DFT results

Crystal, Space group, Case, Functional, Remark, Largest local spin magnetic moment μ_spin [μ_B], experiment
NiBiAsO5, "P-1, no. 2", -, PBEsol+U, -, 1.819, -
MoGe11N16, "P2/m, no. 10", -, PBEsol, "doubtful: the moment doesn't fit the electron count, so bands are partly filled on this k-mesh", 0.985, -
α-Gd2NCl3, -, -, mBEEF, -, 6.835, -
Li3IrO4, "P-1, no. 2", -, r2SCAN+D3(BJ)-ATM, -, 0.904, -
manganese bromide, "P63mc, no. 186", -, HSE06, -, 4.552, "MnBr2 (CdI2 type, P-3m1): ordered moment = 5 μB (for Mn)"
K2AuCoO4, "Pm, no. 6", -, PBEsol, -, 1.464, -
α-copper(II) orthovanadate, -, -, PBEsol+U, -, 0.704, -
Y2NiF8, "C2/m, no. 12", -, HSE03, -, 1.792, -
SrHOBr, "P63mc, no. 186", "N_O, sublattice concentration 1/8", r2SCAN+D3(BJ), "doubtful: differences from other cells or methods may come from unequal k-meshes, smearings or other settings", 0.296, -
FeIr3, Pm-3m, -, OFR2, doubtful, 2.885, -
V3Ru2Fe2, -, "thin (0001)-oriented layer, roughly 12 angstroms thick, using the ordered phase's crystallographic axes, outermost iron atoms replaced by copper", r²SCAN, doubtful, 2.566, -
CuFeBr2I2, P1, -, GAM, -, 3.598, -